red lead [Pbam] / HSE06 / calculated smallest direct band-gap energy Eg,dir 2.65 eV / theoretical density 9.31 g/cm³ / energy above the convex hull of competing phases 54 meV atom⁻¹; vs experimental value: Pb3O4 (minium, P42/mbc): density = 9.1 g/cm³ (given as specific gravity)
TaCu₂Si₂ [P3̄m1] / r2SCAN / heat of formation -0.02 eV atom⁻¹
Hf2BO [Fd-3m], (111) surface / r2SCAN / surface energy σ 2.02 J/m^2
CsLa2ThSb2Te2 [R-3m] / r2SCAN+rVV10 / theoretical density 6.30 g/cm³ / energy above the convex hull of competing phases 15 meV atom⁻¹ / energy of cohesion 4.80 eV atom⁻¹ / DOS at EF 0.25 per eV per atom